DFT results

formula; system; theory; remark; energy relative to 0.875 perovskite PbTiO3 + 0.125 perovskite PbZrO3 [meV per formula unit]
perovskite cell of 8 PbTiO3 units with 1 of its titanium atoms replaced by zirconium; at zero stress; HSE06 on r²SCAN+rVV10 geometries; "not checked against measurements; functionals give different forms of the perovskite cell"; 24.6